First-principles data

compound; symmetry; case; theory; remark; result
second TS in the oxidation of the Si-Si linkage of the Si(SiH3)3-SiH3 Si cluster by anionic ClO⁻ in aqueous solution; -; "3 further explicit waters, etchant at 1 mol/L, multistep oxidation; at this point: Si-O forms, Si-Si breaks and O-Cl breaks"; B3LYP-D4/C-PCM; -; "length of the Si–Si bond to the leaving group 2.433 angstrom; imaginary frequency (absolute value) 238 1/cm; incipient Si–O bond length 2.656 angstrom; ∠(forming bond, bond to LG) 42 deg"
adsorption structure of CH3F on bare, non-hydroxylated m-ZrO2(-111); -; molecularly adsorbed at 0.75 per nm²; r2SCAN+rVV10; not checked against measurements; E_ads (negative for stable adsorption) -0.75 eV
the gas-phase ligand exchange RuOF4 + Al(CH3)2Cl → RuOClF3 + Al(CH3)2F; -; -; transition-state theory with Eckart tunneling on r2SCAN-D4//ωB97X-D3(BJ); "not checked against measurements; overstated, as the saddle lies below the reactants"; "log10 k at 100 °C (high-pressure limit, k in cm³ molecule⁻¹ s⁻¹) -9.6; log10 k at 200 °C (high-pressure limit, k in cm³ molecule⁻¹ s⁻¹) -9.7; log10 k at 300 °C (high-pressure limit, k in cm³ molecule⁻¹ s⁻¹) -10.3; log10 k at 400 °C (high-pressure limit, k in cm³ molecule⁻¹ s⁻¹) -10.9"
the reaction Hf(NH3)Cp2* → HfCp2* + NH3* on Hf/N-terminated HfN(100); -; -; harmonic transition-state theory on optB88-vdW//rev-vdW-DF2; "the same calculation in rev-vdW-DF2 missed its lab check on barriers; the saddle has no imaginary mode on a rigid slab"; "base-10 logarithm of the forward reaction rate constant in s⁻¹ at 200 °C 10.7; base-10 logarithm of the forward reaction rate constant in s⁻¹ at 300 °C 11.1; base-10 logarithm of the forward reaction rate constant in s⁻¹ at 400 °C 11.3; log10(k_rev/s⁻¹) at 300 °C, per site at unit coverages 6.9"
an extra Mn atom in organosilicate glass (SiCOH) with two methyl groups to three Si; -; charge +1, mean over cells; r²SCAN; "not checked against measurements; the glass is a bond-switching model"; migration barrier over 10 Å from the lowest-energy site 0.78 eV
O(2×2)/Ru(0001) surface with hcp-site O at 1/4 ML coverage; -; "C atom (in a molecule with no bond to the surface; bonded to 3 H and C) of intact adsorbed SiMe3(OEt), coverage 0.99 × 10¹⁴ cm⁻²"; RPBE ΔSCF on r2SCAN+rVV10 geometries; its lab check passed, but had no case like this; C 1s binding energy (referenced to the Fermi level, calibrated to one measured line) 284.39 eV
ordered AlSb0.5As0.5; No. 115; rhenium incorporated on the aluminum sublattice, ordered alloy, elemental reference states for all atomic chemical potentials; rev-vdW-DF2 with HSE06 band edges; not checked against measurements; "energy of defect formation with the Fermi level at the gap centre 3.90 eV; lowest-formation-energy charge state at midgap 0.00 e"
cubic Y2O3; Ia-3; Ti on Y's site, charge 0, spin 1/2, on the Y site with 6 O at a mean 2.28 Å, about S6 symmetry, nucleus: Ti with 6 O at 2.14 to 2.16 Å, part of the defect and with the most spin; PBEsol on HSE06 geometries; -; Voronoi spin population of the atom 0.846 electrons
a Ga vacancy near the interface of pseudomorphic Al0.25Ga0.75N on GaN(0001); -; 1.0 Å into the GaN from interface 1, the Ga face, (0001), of GaN against Al0.25Ga0.75N, at a site bonded to 4 N; HSE; "one site in one model; the defect moves or rebonds away from this site"; "net spin moment, q = +3 0.00 μB; nearest N–N spacing across the vacancy for q = +3 1.53 angstrom"
(101)-oriented alpha-cristobalite SiO2 with 4.9 Q3 Si-OH surface sites per nm²; -; "band of the C-C stretch of CH bonded to two C and Hf (the higher in wavenumber of 2 such; 2 modes per cell) at the reacting site before the step O-Hf(C5H5)(OH)2* + H2O → O-Hf(OH)3* + CpH (earlier: HfCp(NMe2)3 binds at O-H and loses NMe2 as HNMe2, then H2O replaces the grafted group's NMe2 with OH, releasing HNMe2 (twice)), computational cell 1.6 nm² in area"; r2SCAN+rVV10; not checked against measurements; IR intensity per cell from the dynamic dipole normal to the surface 0.0 km/mol
amorphous In-Zn mixed oxide with a molar In-to-Zn ratio of 1:2; -; "Zn atom (bonded to 4 O and 1 H; to 5 O without the defect; 1.99 Å from the defect) at an O vacancy holding two H (charge +2; as one H on metal and a hydroxyl; the missing O was bonded to 1 In and 3 Zn; nearest metals Zn at 1.7 Å, In at 1.9 Å, Zn at 2.2 Å, Zn at 2.7 Å and In at 3.3 Å)"; r²SCAN; "not checked against measurements; a learned potential made the glass; without the cell's charged background, about 0.2 eV higher per unit of positive charge; with the core hole its sign may differ"; "initial-state zinc 1s core-electron binding energy minus its mean value in the film without defects 0.58 eV; initial-state Zn 1s core-level binding energy shift relative to the same atom in the defect-free structure 0.42 eV"
wurtzite AlN with Zn on 25% of the cation sites and Ge on 25% of the cation sites; -; stress-free, one quasi-random Al24Zn12Ge12N48 cell, uniform polarization reversal through the layered hexagonal structure; r2SCAN+rVV10; not checked against measurements; "switching barrier Eb 377.1 meV per formula unit; end-point energy difference of the switching path (final minus initial) at fixed dopant arrangement 7.1 meV per formula unit; spontaneous polarization Ps (half the switched charge along c) 136.1 μC cm⁻²"